Crystal, Symmetry, Method, Result
TlAlS2, I-4m2, HSE06 with spin-orbit coupling, calculated VBM–CBM gap 1.9 eV
KBa3Bi4O12, Pmm2, r2SCAN, net spin moment 0.0 μB/atom
SbI3, P63/mmc, r2SCAN+D4, minimum energy spacing between the highest and second-highest valence bands near the band edge 0.01 eV; smallest principal effective mass of holes 0.28 mₑ; m_h* along the heaviest direction 5.96 mₑ; vertical energy spacing from the valence band edge to the next band below 0.15 eV; limited conduction-band density-of-states mass 4.05 mₑ
ordered KI1.5Br0.5, C2/m, r2SCAN+rVV10, formation energy -1.2 eV atom⁻¹